At the r2SCAN+rVV10 level, SiC2 (space group Pbam) shows a shear modulus G of 147 GPa and a modulus of elasticity of 365 GPa.
According to r2SCAN+rVV10, ZrTa2S6 (space group C2/m) has a mass per unit volume of 5.84 g/cm³, an energy above the lowest-energy combination of other phases of 41 meV atom⁻¹, a cohesive energy per atom of 5.93 eV/atom and a DOS(E_F) of 0.46 per eV per atom.
At the HSE level, lutetium tantalate (space group I41/a, no. 88) shows a calculated lowest direct bandgap of 6.14 eV and a calculated band gap with SOC of 6.02 eV.
At the Boltzmann equation in r2SCAN+rVV10, with Au's mass set to 107.9 level, AuAlGeTe4 (space group I-4, no. 82) (temperature: 300, mass of: Au, mass: 107.9) shows a relative coherence contribution to the lattice thermal conductivity at 300 K (BTE, r2SCAN, one element's mass changed) of 2.98 %, a relative weight of four-phonon processes in the scattering of heat-conducting phonons at 300 K after changing the mass of one atomic species (r2SCAN Boltzmann transport) of 19.4 %, a κ-weighted median phonon MFP at 300 K with mass substitution on one element (Boltzmann transport, r2SCAN meta-GGA) of 54.5 nm, an a-axis lattice thermal conductivity κ_lat at 300 K with mass substitution on one element (r2SCAN, phonon BTE) of 2.09 W/m-K, a κ_l,b (300 K, BTE, r2SCAN, mass substitution on one element) of 2.09 W/m-K and a κ_ph ∥ c (300 K, phonon BTE, DFT-r2SCAN, modified mass for one element) of 1.89 W/m-K.
At the GGA-PBEsol level, CaHf3S6 (space group C2/m, no. 12) (wavelength: 633, thickness: 10) shows a reflectivity difference ΔR between polarisations at λ = 633 nm of 9 points, a mean absorption cross section per unit volume of a small sphere in water at wavelengths from 400 to 700 nm of 10.2 μm² per μm³, a mean absorption cross section per unit volume of a small sphere in water at wavelengths from 700 to 1350 nm of 16.7 μm² per μm³ and an avg. imaginary dielectric constant from band-to-band transitions (800–2500 nm) of 0.1.
According to r2SCAN+rVV10, spinel MgRh2O4(100) surface (space group Fd-3m, no. 227) has a surface formation energy of 1.88 J/m^2.
At the r²SCAN level, Y14N9S5 (space group R-3m, no. 166) shows an energy above the lowest-energy combination of other phases of 2 meV atom⁻¹ and a DOS(E_F) of 0.20 per eV per atom.
According to isotropic Eliashberg theory in r2SCAN, Cu2Ge (space group Pnma, no. 62) has an isotropic Migdal–Eliashberg critical temperature of 1.4 K.
According to HSE, tetragonal perovskite TiSnO3 has a calculated lowest direct bandgap of 3.32 eV.
According to r²SCAN, gallium(III) nitride (space group P42/mnm, no. 136) has a ΔE_f of -0.60 eV/atom. In experiments on GaN (P63mc), the formation enthalpy is -160 kJ/mol.
At the r2SCAN+rVV10 level, As2SeS2 (space group P21, no. 4) shows a ΔE_f of -0.16 eV/atom.
At the r2SCAN+U level, TiTaVO6 (space group I41md, no. 109) shows a net magnetization of 0.00 T and a ferromagnetic stabilization energy relative to the lowest competing magnetic order of -1 meV per magnetic atom.